rSCAN run on rhombohedral CdGeN2 (R3m), with the lattice vectors of ZnGeN2 finished: density of states within about 0.2 eV of the Fermi energy = 0.079 states/eV per atom
r²SCAN run on alpha-Mg3Sb2, +3% (0001) biaxial strain finished: strain-induced change in total energy = 15.10 meV/atom, mean in-plane stress σ_∥ (positive = tensile) = 2.931 GPa
r²SCAN run on NaCl-type SeY finished: room-temperature resistivity = 44 uOhm cm
PBEsol run on D03 AlCu3 finished: unit-cell parameter a = 5.768 angstrom, D_calc = 7.533 g/cm^3, mean nearest-neighbor separation = 2.498 angstrom, shortest Cu–neighbor distance in the first coordination shell = 2.498 angstrom, largest Cu–ligand distance in the first coordination shell = 2.498 angstrom [expt.: a = 5.84 Å (DO_3)]